F substituting for one Ni atom at a depth of 1.7 Å in Ni/Si-terminated NiSi(111), axis convention b < a < c, F relaxes away from the substitutional site by RPBE on rescaled rev-vdW-DF2 geometries (remark: the same calculation in rev-vdW-DF2 missed its lab check on pure metals; metastable, as the impurity lies over 1 eV lower away from the site) -> substitution energy with F referenced to HF(g) − ½ H2(g) and Ni to ferromagnetic bulk Ni 3.31 eV, seg. energy (ref. like site at depth 4.0 Å, negative favors this site) -0.15 eV
clean Mo(110) surface, surface Mo atom (bonded to 10 Mo, and to O and C of the adsorbate; 0.1 Å above the adsorbate-free surface's top heavy atom; one of 3 alike) beside intact adsorbed Mo(CO)6, adsorbed at an areal density of 0.89/nm² by r²SCAN ΔSCF on r²SCAN+rVV10 geometries (remark: its lab check passed, but had no case like this; partly dissociated, with a bond stretched by over 18%) -> Mo 3d5/2 XPS peak position on a Fermi-referenced binding-energy scale calibrated with one measured line 227.97 eV, molybdenum 3d5/2 core-electron binding energy shift (ΔCEBE) from the same level in the substrate 0.08 eV, initial-state part of BE(Mo 3d5/2) − BE(substrate Mo 3d5/2) 0.19 eV, Mo 3d5/2 core-level shift from the substrate line (final-state part only) -0.11 eV
Al0.67Sc0.33N:Ge with compensating cation vacancies, layered hexagonal with the layers fixed flat, cation-site fractions 12.5% Ge and 4.17% vacant, fully relaxed Al24Sc16Ge6N48 supercell, one special quasi-random structure by PBEsol (remark: not checked against measurements) -> cell parameter a 3.444 Å, lattice constant c 4.299 Å
β-ZrF4(100), reaction ZrBr3* + F* + SiBr4(g) → ZrBr4* + SiFBr3(g) at a top Zr atom (originally bonded to 6 F), 1.54 nm² cell by rev-vdW-DF2//r²SCAN+rVV10 (remark: not checked against measurements; a state may be metastable) -> ΔE of ligand uptake 0.47 eV